With r2SCAN+rVV10, we obtain for tetragonal Ca4NTe2 (I4/mmm) a single-crystal elastic constant C11 of 86.5 GPa, a single-crystal elastic constant C12 of 20.5 GPa, a single-crystal elastic constant C13 of 30.3 GPa, a single-crystal elastic constant C33 of 106 GPa, a single-crystal elastic constant C44 of 16.3 GPa and a single-crystal elastic constant C66 of 32.4 GPa. With r2SCAN+rVV10, we obtain for tetragonal Mg4MnTe4Se (I-4) a single-crystal elastic constant C11 of 56.3 GPa, a single-crystal elastic constant C12 of 32.3 GPa, a single-crystal elastic constant C13 of 36.3 GPa, a single-crystal elastic constant C33 of 52.4 GPa, a single-crystal elastic constant C44 of 19.4 GPa and a single-crystal elastic constant C66 of 15.3 GPa. Calculations on triclinic C16H22N2 (P-1) with r2SCAN+rVV10 yield a single-crystal elastic constant C11 of 23.2 GPa, a single-crystal elastic constant C12 of 14.7 GPa, a single-crystal elastic constant C13 of 8.1 GPa, a single-crystal elastic constant C22 of 24.4 GPa, a single-crystal elastic constant C23 of 4.5 GPa and a single-crystal elastic constant C33 of 20.5 GPa. With r²SCAN, we obtain for orthorhombic K2BeF4 (Pnma) a single-crystal elastic constant C44 of 13.3 GPa, a single-crystal elastic constant C55 of 21.9 GPa and a single-crystal elastic constant C66 of 21.0 GPa. Calculations on cubic La6Al2CO (Fm-3m) with r²SCAN yield a single-crystal elastic constant C11 of 129 GPa, a single-crystal elastic constant C12 of 32.6 GPa and a single-crystal elastic constant C44 of 38.1 GPa. With r²SCAN, we obtain for monoclinic Ba2Sr(BO3)2 (C2/m) a single-crystal elastic constant C11 of 191 GPa, a single-crystal elastic constant C12 of 53.5 GPa, a single-crystal elastic constant C13 of 52.3 GPa, a single-crystal elastic constant C22 of 170 GPa, a single-crystal elastic constant C23 of 57.1 GPa and a single-crystal elastic constant C33 of 88.2 GPa. Calculations on La3Pt4In2Ge2 (P-3m1) with r²SCAN yield a single-crystal elastic constant C11 of 152 GPa, a single-crystal elastic constant C12 of 102 GPa, a single-crystal elastic constant C13 of 71.2 GPa, a single-crystal elastic constant C33 of 98.6 GPa, a single-crystal elastic constant C44 of 33.7 GPa and a single-crystal elastic constant C14 of -1.6 GPa. With r²SCAN, we obtain for orthorhombic SrB4Se7 (Pmn21) a single-crystal elastic constant C44 of 34.4 GPa, a single-crystal elastic constant C55 of 40.1 GPa and a single-crystal elastic constant C66 of 39.6 GPa. Calculations on SrZrGe2O7 (C2) with r²SCAN yield a single-crystal elastic constant C44 of 65.3 GPa, a single-crystal elastic constant C55 of 76.8 GPa, a single-crystal elastic constant C66 of 47.5 GPa, a single-crystal elastic constant C15 of -3.9 GPa, a single-crystal elastic constant C25 of 39.5 GPa and a single-crystal elastic constant C35 of 23.3 GPa. Calculations on cubic Ta2MoRh (Fm-3m) with r²SCAN yield a single-crystal elastic constant C11 of 400 GPa, a single-crystal elastic constant C12 of 175 GPa and a single-crystal elastic constant C44 of 99.9 GPa. With r2SCAN+rVV10, we obtain for orthorhombic C8H5KO4 (Pca21) a single-crystal elastic constant C11 of 23.0 GPa, a single-crystal elastic constant C12 of 13.0 GPa, a single-crystal elastic constant C13 of 15.0 GPa, a single-crystal elastic constant C22 of 20.3 GPa, a single-crystal elastic constant C23 of 10.0 GPa and a single-crystal elastic constant C33 of 22.3 GPa. With r²SCAN, we obtain for tetragonal La2Rh4InGe3 (P-4m2) a single-crystal elastic constant C11 of 172 GPa, a single-crystal elastic constant C12 of 109 GPa, a single-crystal elastic constant C13 of 116 GPa, a single-crystal elastic constant C33 of 171 GPa, a single-crystal elastic constant C44 of 45.7 GPa and a single-crystal elastic constant C66 of 42.7 GPa. Calculations on orthorhombic V4MoCr3 (Pmmm) with r²SCAN yield a single-crystal elastic constant C44 of 106 GPa, a single-crystal elastic constant C55 of 46.6 GPa and a single-crystal elastic constant C66 of 57.2 GPa. With r²SCAN, we obtain for SrPdCuAl5 (Imm2) a single-crystal elastic constant C44 of 52.5 GPa, a single-crystal elastic constant C55 of 53.6 GPa and a single-crystal elastic constant C66 of 67.7 GPa. With r²SCAN, we obtain for hexagonal SrAg2Al3 (P6/mmm) a single-crystal elastic constant C11 of 134 GPa, a single-crystal elastic constant C12 of 40.1 GPa, a single-crystal elastic constant C13 of 42.7 GPa, a single-crystal elastic constant C33 of 166 GPa and a single-crystal elastic constant C44 of 53.3 GPa. With r²SCAN, we obtain for Tb2Cr2C3 (C2/m) a single-crystal elastic constant C44 of 53.5 GPa, a single-crystal elastic constant C55 of 88.8 GPa, a single-crystal elastic constant C66 of 95.5 GPa, a single-crystal elastic constant C15 of -32.3 GPa, a single-crystal elastic constant C25 of 12.0 GPa and a single-crystal elastic constant C35 of 29.0 GPa.